Calculated properties

When Hf₅Ge₃P in P6₃/mcm is calculated with r²SCAN, the permittivity at 633 nm (ε1) is 6.3 and the permittivity at 633 nm (ε2) is 20. When C₁₅H₁₁F₃N₂O₂Pd in Cc is calculated with r2SCAN+rVV10, the energy above hull is 303 meV/atom, the cohesive energy is 5.12 eV/atom and the density is 1.95 g/cm³. We ran r²SCAN on SnMgEr in I4/mmm and found that its states at Fermi level with spin-orbit coupling is 0.31 per eV per atom. We ran r²SCAN on Zr2PtAl2 in P4/mbm and found that its permittivity at 633 nm (ε1) is 5.7 and its permittivity at 633 nm (ε2) is 24. We ran r²SCAN on Rb₃SO₄F in I4/mcm and found that its energy of formation is -2.23 eV/atom. When Ga₃Ir₂Y₂ in C2/m is calculated with r²SCAN, the plasma frequency is 4.11 eV, the rms Fermi velocity is 5.23 ×10⁵ m/s, the resistivity times mean free path is 16.4 ×10⁻¹⁶ Ω m², the lowest plasma frequency is 3.54 eV, the highest plasma frequency is 4.62 eV and the resistivity times mean free path along best axis is 14.3 ×10⁻¹⁶ Ω m². When SnLa₂F₈ in C2/m is calculated with r²SCAN, the electron density of states mass is 3.2 m_e, the effective density of conduction states at 300 K is 1.4e+20 per cm³, the distance to the next conduction band is 0.12 eV, the hole mass is 4.7 m_e, the hole density of states mass is 9.9 m_e and the effective density of valence states at 300 K is 7.8e+20 per cm³. We ran r²SCAN on RuSnBaO₆ in P-31c and found that its net moment is 0.00 μB/atom. We ran r²SCAN on Rb2BaTa2O7 in I4/mmm and found that its shear modulus is 52.4 GPa, its Young's modulus is 133 GPa, its Poisson ratio is 0.27, its density is 7.03 g/cm³, its hydrostatic bulk modulus is 87.4 GPa and its universal anisotropy index is 2.7. When InNa₆Cl₈ in Fm-3m is calculated with r2SCAN shifted to the HSE06 gap, the direct absorption at 589 nm is 0.00 per μm and the efficiency of an ideal solar cell 0.5 μm thick by direct absorption is 4.0 %. When Ag₅Br₂F₃ in C2/m is calculated with r²SCAN, the electron density of states mass is 0.29 m_e, the effective density of conduction states at 300 K is 3.9e+18 per cm³, the distance to the next conduction band is 3.20 eV, the hole mass is 1.3 m_e, the hole density of states mass is 2.9 m_e and the effective density of valence states at 300 K is 1.2e+20 per cm³. When Pt₂Rh₂Y₅ in Cmce is calculated with r²SCAN, the mean Bader charge (Y) is 1.63 e, the mean Bader charge (Rh) is -1.94 e and the mean Bader charge (Pt) is -2.14 e. We ran r²SCAN on Ca₄SbAsO in I4mm and found that its gap slope with pressure is -31.8 meV/GPa, its calculated gap slope with log volume is 1.70 eV, its calculated least direct gap slope with log volume is 1.33 eV and its hydrostatic bulk modulus is 53.5 GPa. When KUO3Br in Cmcm is calculated with r²SCAN, the nearest neighbours (U–O) is 1.82 Å, the nearest neighbours (K–O) is 2.77 Å and the nearest neighbours (O–Br) is 3.10 Å. When hexagonal yttrium oxide sulfide is calculated with r²SCAN, the distance to the next valence band is 0.00 eV. We ran r²SCAN on AlPt₉V₂ in P4/mmm and found that its energy of formation is -0.60 eV/atom. We ran r²SCAN on Co₈MnTi₂Hf in R3m and found that its magnetisation is 1.01 T and its spin polarisation at Fermi level is -39 %. When C16H14N2O4Pb in C2/c is calculated with r2SCAN+SOC, the valence spin splitting is 0.00 meV, the valence spin splitting coefficient α is 0.00 eV Å, the conduction spin splitting is 0.00 meV and the conduction spin splitting coefficient α is 0.00 eV Å. We ran r²SCAN on Pt₆MnTi in P6₃/mmc and found that its volume is 15.0 Å³/atom. We ran r²SCAN on TiRhGa5 in P4/mmm and found that its volume is 15.9 Å³/atom. When Fe₁₂Ti in I4/mmm is calculated with r²SCAN, the states at the Fermi level per eV per atom of its element (Ti 3d) is 0.34 and the states at the Fermi level per eV per atom of its element (Fe 3d) is 0.42. When Y2FeIn3 in P63/mmc is calculated with r²SCAN, the quadrupole coupling size (In) is 231 MHz and the highest NQR line (In) is 37.6 MHz. We ran r²SCAN on 99Ru Mössbauer spectroscopy of Ru₂SrGe₂B in P4/mmm and found that its isomer shift against Ru metal (Ru) is -0.42 mm/s, its quadrupole coupling (Ru) is 0.40 mm/s, its field gradient Vzz (Ru) is 5.21 ×10²¹ V/m² and its field gradient's asymmetry (Ru) is 0.30. We ran r2SCAN+rVV10 on SrTeS3 in Pna21 and found that its electrons per atom (filled shells, Te 5s) is 1.8, its band centre from the valence band top (filled shells, Te 5s) is -11.79 eV, its electrons per atom (filled shells, Te 5p) is 3.1, its electrons per atom (filled shells, S 3p) is 4.9 and its band centre from the valence band top (filled shells, S 3p) is -2.18 eV.